compound & space group & system & theory & remark & result \\
\hline
bare anatase TiO2(001) & - & etch step ClF3(g) → ClF (near the surface, with no covalent bond to it) + 2 F (each on 1 Ti), with the surface's O-O formed, and Ti-O parted (ClF3 breaking its Cl-F bond), 1.28 nm² cell & rev-vdW-DF2//r2SCAN+rVV10 & not checked against measurements; other bonds change too; the surface is metastable, as it has a lower form & reaction energy ΔE$_{r}$ from the isolated reactants to the product -2.82 eV \\
CH$_{4}$ on fluorinated monoclinic ZrO$_{2}$(001) with F_br at 7.5 nm⁻² & - & undissociated, 0.93 molecules/nm² & HSE06-D3//r2SCAN+rVV10 & not checked against measurements & adsorption energy, negative when adsorption is favourable -0.28 eV \\
WBr₅(g) + 5/2 CH₃OH(g) → W(s) + 5/2 HCHO(g) + 5 HBr(g) & - & - & optB88-vdW//rev-vdW-DF2 & this method missed its lab check, putting depositions too far uphill & reaction energy (electronic) 4.08 eV; reaction free energy at 200 °C with each gas at 1 bar 0.82 eV; reaction free energy at 300 °C with each gas at 1 bar 0.30 eV; reaction free energy at 400 °C with each gas at 1 bar -0.22 eV \\
cation-codoped polar orthorhombic HfO$_{2}$ containing Y (6.25% of cation sites) and Mo (3.12% of cation sites) & - & at zero stress, one Hf$_{29}$Y$_{2}$MoO$_{64}$ SQS realization, spatially uniform switching, roles of polar and spacer layers exchanged & HSE06 on r2SCAN+rVV10 geometries & another path to the same state is lower & calculated electronic band gap (at the transition state) 3.62 eV \\
α-Al2O3 & R-3c & Zn on Al's site next to Zr on Al's site, charge +1, spin 1/2, about C1 symmetry, nucleus: O with 4 Al at 1.88 to 2.04 Å, 2.42 Å from the atom with the most spin & HSE & - & smallest-magnitude principal value of the ¹⁷O hyperfine tensor 4.77 MHz; principal component of A(¹⁷O) with the second-largest magnitude 4.92 MHz; largest-magnitude principal value of the ¹⁷O hyperfine tensor -92.8 MHz; core-polarization contribution to the ¹⁷O isotropic hyperfine coupling constant 27.2 MHz \\
zirconium disilicide & Cmcm, orthorhombic & atomic site-swapping disorder, long-range atomic order 0.76, ordered limit 1, random limit 0 & GGA-PBEsol & the lattice partly rebuilt itself on relaxing & RMS atomic displacement from lattice sites 0.47 Å; ε₁,max over all cells, relative to the perfect crystal at equal volume, ±2 points 1.8 % \\
interstitial Si near the interface of SiO2 on Si(001) (model 3) & - & at a depth of 0.2 Å in amorphous SiO$_{2}$ from interface 1, first shell of 2 O + 2 Si for defect charge +2 and 1 O + 2 Si for 0 & HSE & one site in one model & total spin moment in charge state 0 0.00 μ_B; minimum bond length at the Si atom (Si–O bond), charge state 0 1.647 Å; partial charge of the silicon atom from intrinsic atomic orbitals, charge state 0 0.29 e \\
a-InZnO (In:Zn = 1:2) & - & O atom (bonded to 2 In and 2 Zn; 2.71 Å from the defect) at an O vacancy holding two H (charge 0; as two H on metals; the missing O was bonded to 1 In and 3 Zn; nearest metals Zn at 1.9 Å, Zn at 2.0 Å, In at 2.1 Å, Zn at 2.7 Å and Zn at 2.9 Å) & HSE06 on r2SCAN geometries & such values missed their lab check; a learned potential made the glass & C_Q(¹⁷O) -3.09 MHz \\